Calculated properties

ωB97X-D3(BJ) predicts that the BBr2Cl + HCl → BBrCl2 + HBr protolysis transition state in the gas phase (S = 0 pathway) has a bond-forming H···Br distance of 1.69 Å and a Mayer bond index for the forming H-Br bond of 0.48. ωB97X-D3(BJ) gives the encounter complex in the gas-phase protolytic reaction of W(CH3O)Br4 with CH3OH yielding W(CH3O)2Br3 and HBr (2S+1 = 2) a H-Br internuclear distance for the bond formed in going from reactants to products of 2.51 Å and a Mayer bond order (MBO) of the H–Br bond created during the reaction of 0.03. ωB97X-D3(BJ) gives the TiBr3I + HI → TiBr2I2 + HBr protolysis transition state in the gas phase (S = 0 pathway) a bond-forming H···Br distance of 1.74 Å and a Mayer bond index for the forming H-Br bond of 0.39. ωB97X-D3(BJ) predicts that Sc(OH)2Br + H2O → Sc(OH)3 + HBr (gas-phase protonolysis) has a H-Br bond length in the second product (bond formed by the reaction) of 1.42 Å and a Mayer bond order between the newly bonded H and Br atoms in the second product of 0.99. ωB97X-D3(BJ) gives the transition state of the gas-phase protolysis WBr5 + (CH3)2NNH2 → W(CH3N(CH3)NH)Br4 + HBr (doublet path) a bond-forming H···Br distance of 1.59 Å and a Mayer bond index for the forming H-Br bond of 0.66. ωB97X-D3(BJ) predicts that the MoBr4···SiHCl3 precursor complex on the gas-phase silylation pathway to Mo(SiCl3)Br3 + HBr (triplet electronic state) has a H-Br internuclear distance for the bond formed in going from reactants to products of 3.11 Å and a Mayer bond order (MBO) of the H–Br bond created during the reaction of 0.00. ωB97X-D3(BJ) predicts that the transition state of the gas-phase protolysis SiBr3F + HF → SiBr2F2 + HBr (singlet path) has a bond-forming H···Br distance of 1.83 Å and a Mayer bond index for the forming H-Br bond of 0.35.